DFT results

crystal	functional	electronic density of states at the Fermi level N(E_F) [per eV per atom]
Chevrel-phase LaMo₆S₈	r2SCAN	0.46